Simulation summary

crystal & symmetry & case & method & remark & result & expt. \\
\hline
hexagonal intermetallic YZn$_{5}$ & P6/mmm, no. 191 & - & r2SCAN & - & formation enthalpy -0.35 eV atom⁻¹ & - \\
tetragonal La$_{2}$NpO$_{4}$S & P4/mmm, no. 123 & - & r2SCAN+U & the magnetic order is undecided & net magnetic moment μ 0.38 Bohr magnetons per atom & - \\
orthorhombic gallium antimonide Ga$_{9}$Sb$_{13}$ & Amm2, no. 38 & - & r2SCAN+rVV10 & - & theoretical density 5.57 g/cc; energy above the convex hull of competing phases 39 meV atom⁻¹; cohesive energy 3.02 eV atom⁻¹ & - \\
orthorhombic Ca$_{2}$HgAsP & Cmc2$_{1}$, no. 36 & - & HSE06 & - & theoretical E$_{g}$^dir 1.03 eV & - \\
tetragonal actinium tantalum oxide AcTaO$_{4}$ & I4$_{1}$/a, no. 88 & - & HSE06 & - & theoretical E$_{g}$^dir 6.58 eV & - \\
BaNiO₃(10-14) slab & #166 & spin polarization neglected & r2SCAN & - & surface energy per unit area 1.21 J/m² & - \\
Pt2Hf3O10 & C2/m & (40-1) surface & r2SCAN & - & surface energy per unit area 1.31 J/m² & - \\
β-Mg3As2 & P-3m1 & - & r2SCAN+rVV10 & - & modulus of rigidity 28 GPa; Young's modulus E 73 GPa & - \\
α-gallium oxide & - & - & r2SCAN & - & lattice thermal conductivity κ$_{a}$ at room temperature from r2SCAN BTE calculations 14.19 W/mK; lattice thermal cond. κ$_{latt}$ ∥ b (T = 300 K, r2SCAN, Boltzmann eq.) 14.19 W/mK; c-axis lattice thermal conductivity at room temperature from the Boltzmann transport equation with r2SCAN 16.95 W/mK; phonon MFP at 50% of cumulative κ$_{L}$ at room temperature from the Boltzmann transport equation with r2SCAN 60.8 nm; direction-averaged phonon thermal conductivity of the isotopically pure crystal at room temperature from the Boltzmann transport equation with r2SCAN 15.23 W/mK; four-phonon contribution to the total scattering rate of heat-carrying phonons at room temperature (r2SCAN) 5 % & Ga2O3 (β, C2/m): thermal conductivity = 21 W/(m K) \\
rhombohedral bismuth telluride & - & - & Boltzmann equation in r2SCAN+rVV10 & - & relative coherence contribution to the lattice thermal conductivity at room temperature (BTE, r2SCAN) 5.15 %; highest-to-lowest directional ratio of lattice thermal conductivity κ$_{l}$ at room temperature obtained by solving the BTE with r2SCAN force constants 2.99; lattice thermal conductivity along the least conductive direction at room temperature (BTE, r2SCAN) 0.74 W/mK; r2SCAN BTE mode-averaged phonon linewidth normalized by frequency at room temperature 2.12 %; κ$_{l}$,avg (300 K, phonon BTE, r2SCAN) 1.72 W/mK & thermal conductivity = 3 W/(m K) (tetradymite, 300 K) \\
orthorhombic TeOBr$_{2}$ & Imm2, no. 44 & - & HSE06+D3 & - & theoretical E$_{g}$^dir 2.57 eV; theoretical E$_{g}$^SOC 2.31 eV; theoretical density 4.63 g/cc; energy above the convex hull of competing phases 187 meV atom⁻¹ & - \\
tetragonal ScSbSe & P4/nmm, no. 129 & - & r2SCAN & - & theoretical density 5.58 g/cc; energy above the convex hull of competing phases 104 meV atom⁻¹; cohesive energy 4.27 eV atom⁻¹; DOS at E$_{F}$ 0.40 per eV per atom & - \\
cubic rubidium tin oxide Rb$_{2}$Sn$_{2}$O$_{3}$ (100) surface & I2$_{1}$3, no. 199 & - & r2SCAN & - & ionisation energy 1.78 eV & - \\
monoclinic ZrTaONS$_{2}$ & P2$_{1}$, no. 4 & - & r2SCAN & - & theoretical electronic band gap 2.18 eV & - \\
La4Al2O9 & P21/c & temperature: 300 & r2SCAN & - & fractional four-phonon contribution to the inverse lifetime of heat-carrying phonons at room temperature from Boltzmann transport theory at the r2SCAN level 11.2 %; phonon MFP at 50% of cumulative κ$_{L}$ at room temperature from the Boltzmann transport equation with r2SCAN 40.8 nm & - \\
antifluorite Be$_{2}$Si & - & NM calculation & r2SCAN & - & formation enthalpy 0.25 eV atom⁻¹ & - \\
orthorhombic chromium vanadate (CrVO$_{4}$) & Pmn2$_{1}$, no. 31 & - & r2SCAN+U & - & maximum local magnetic moment 2.35 μ_B; magnetization 0.59 T; min(E$_{non}$-FM) − E$_{FM}$ 6 meV per magnetic atom & CrVO4 (Cmcm): ordered moment = 2.1 μB (for Cr, 4.2 K) \\
K2NiF4-type Ba2RuO4 & I4/mmm & - & r2SCAN & - & absolute reflectance anisotropy between polarizations at 555 nm 6 points & - \\
TiVO3 & R-3 & temperature: 600 & HSE06 & - & fractional four-phonon scattering rate Γ$_{4}$/Γ$_{tot}$ of heat-carrying phonons at 600 K from the HSE06 Boltzmann transport equation (BTE) 7.1 %; Λ$_{50}$ at 600 K (phonon BTE, HSE06) 23.9 nm & - \\
rhombohedral scandium tantalum sulfide ScTa$_{3}$S$_{6}$ & R32, no. 155 & temperature: 300, mass of: Ta, mass: 92.9 & Boltzmann equation in r2SCAN, with Ta's mass set to 92.9 & - & wave-like tunneling fraction of the lattice thermal conductivity at room temperature from the Boltzmann transport equation in r2SCAN with the mass of one element altered 0.44 %; four-phonon contribution to the total scattering rate of heat-carrying phonons at room temperature with one element's mass modified (BTE, r2SCAN) 2.3 %; phonon MFP at 50% κ$_{L}$ accumulation at room temperature from the r2SCAN BTE with the atomic mass of one element modified 100.3 nm; κ$_{ph}$,a (300 K, r2SCAN BTE, modified mass for one atomic species) 29.61 W/mK; r2SCAN lattice thermal conductivity κ$_{lat}$ in the b direction at room temperature from the Boltzmann transport equation with one element's mass altered 29.61 W/mK; κ$_{ph}$ ∥ c (300 K, phonon BTE, DFT-r2SCAN, modified mass for one element) 10.78 W/mK & - \\
trigonal CaZrSiF$_{2}$ & P3m1, no. 156 & - & r2SCAN & - & net magnetic moment μ 0.00 Bohr magnetons per atom & - \\
orthorhombic indium tungstate & - & - & r2SCAN & - & net magnetic moment μ 0.00 Bohr magnetons per atom & - \\
Na3AuB3H3 & Im-3 & - & r2SCAN & - & net magnetic moment μ 0.00 Bohr magnetons per atom & - \\
trigonal TlPb$_{2}$BiAsF$_{5}$ & P3m1, no. 156 & - & rev-vdW-DF2 & - & net magnetic moment μ 0.00 Bohr magnetons per atom & - \\
rhombohedral ordered PbHf$_{0.5}$Ti$_{0.5}$O$_{3}$ & R3, no. 146 & - & HSE06 & - & mean atomic volume 19.1 Å³/atom & - \\
Ga4O3(AsO4)2 & P1 & - & r2SCAN+D4 & - & theoretical density 4.36 g/cc; energy above the convex hull of competing phases 64 meV atom⁻¹ & - \\
rhombohedral intermetallic Ho$_{3}$Mn$_{2}$Ni$_{7}$ & R$\bar{3}$m, no. 166 & double counting: fixed, bands: r2scan, kelvin: 600 & r2SCAN+DMFT at 600 K with a fixed double counting, paramagnetic, with an assumed rate for phonons & - & DMFT resistivity at 600 K 139 μΩ·cm; S (DMFT, 600 K) 7 μV K⁻¹ & - \\
hexagonal cesium potassium antimonide Cs$_{2}$KSb & P6$_{3}$/mmc, no. 194 & temperature: 600, bands: hse06, carriers: holes, doping: 19 & r2SCAN's bands fitted to HSE06's (with spin-orbit coupling) & - & bandgap of the input band structure (HSE06 with SOC) 0.87 eV & - \\
tetragonal Ba$_{4}$AgHgGeAs (201) surface & P4/mmm, no. 123 & - & r2SCAN+rVV10 & - & surface energy per unit area 0.65 J/m² & - \\
sillimanite (Al$_{2}$SiO$_{5}$) & - & temperature: 300 & Boltzmann equation in r2SCAN & - & κ$_{l}$,avg (300 K, phonon BTE, r2SCAN) 18.59 W/mK; lattice thermal conductivity along the least conductive direction at room temperature (BTE, r2SCAN) 13.33 W/mK; highest-to-lowest directional ratio of lattice thermal conductivity κ$_{l}$ at room temperature obtained by solving the BTE with r2SCAN force constants 2.13; r2SCAN BTE mode-averaged phonon linewidth normalized by frequency at room temperature 0.84 %; relative coherence contribution to the lattice thermal conductivity at room temperature (BTE, r2SCAN) 4.13 % & thermal conductivity = 9.09 W/(m K) (sillimanite, polycrystal, 298 K) \\
trigonal Zn$_{3}$Si$_{4}$H$_{4}$Br$_{6}$ & P$\bar{3}$m1, no. 164 & - & r2SCAN+rVV10 & - & net magnetic moment μ 0.00 Bohr magnetons per atom & - \\
ScAlN2 & Pmc21 & - & a photodiode's simulation (drift-diffusion, with HSE06's gap and AMSET on r2SCAN's bands) & - & photodetector bandwidth 1.90 GHz; bandwidth-efficiency product 1.90 GHz; photodiode saturation current density 167.9 A/cm²; QE at 193 nm 100 % & - \\